Calculated properties

crystal	space group	case	method	remark	substitution energy E_sub [eV]
4H-ZnS	P63mc	Cr substituting for Zn (site 1 of 2), 1 in 16	HSE06	doubtful: it includes the strain energy of another functional's geometry	0.7
gamma-Ba4Ta2O9	P6_3/m, hexagonal	Lu atom occupying a Ba lattice site (site 3 of 3), 1-in-8 replacement	LDA	doubtful: it includes the strain energy of another functional's geometry	0.4
SnGe5Te6	Pm, monoclinic	Al atom occupying a Ge lattice site (site 3 of 3), 1-in-10 replacement	HSE06	doubtful: it includes the strain energy of another functional's geometry	-0.2
SrAu2ZnSn	I-4m2, tetragonal	Al atom occupying a Zn lattice site, 1-in-5 replacement	LDA	doubtful: it includes the strain energy of another functional's geometry	-0.5
Ti3Cu4	I4/mmm, tetragonal	Sc atom occupying a Ti lattice site (10-fold site), 1-in-15 replacement	PBEsol	-	-0.2
ordered In0.875Ga0.125Se0.5S0.5	P3m1, trigonal	Sb atom occupying a S lattice site (site 2 of 4), 1-in-12 replacement	LDA	doubtful: it includes the strain energy of another functional's geometry	2.3
Ba4CaNb3O12	Im-3m, cubic	Zr atom occupying a Nb lattice site, 1-in-6 replacement	r2SCAN	-	-2.4
WC-type NbN	-	Cu atom occupying a Nb lattice site, 1-in-18 replacement	PBEsol	-	3.9
TaNi7	P-6m2, hexagonal	Pd atom occupying a Ni lattice site (site 1 of 3), 1-in-21 replacement	LDA	doubtful: it includes the strain energy of another functional's geometry	0.0
La2Pt4CuSi3	C222, orthorhombic	Ru atom occupying a Pt lattice site (site 1 of 3), 1-in-12 replacement	HSE06	-	0.2
Si6C	R3m	Al substituting for C (site 1 of 2), 1 in 8	PBEsol	-	-0.9
TiBi4	C2/c, monoclinic	Hf atom occupying a Ti lattice site, 1-in-6 replacement	PBEsol	-	0.2
Pt3Au	C2/m, monoclinic	Cd atom occupying an Au lattice site, 1-in-9 replacement	PET-OMat-S (machine-learned potential)	-	-0.8
δ-Sb2Te	-	Fe atom occupying a Sb lattice site (site 2 of 3), 1-in-24 replacement	r²SCAN+rVV10	doubtful	0.4
Zr5Te6	P-3m1, trigonal	Ru atom occupying a Zr lattice site (site 1 of 4), 1-in-15 replacement	PBEsol	-	3.5
PtTe	R-3m, rhombohedral	P atom occupying a Te lattice site, 1-in-26 replacement	r²SCAN+D3(BJ)	-	0.3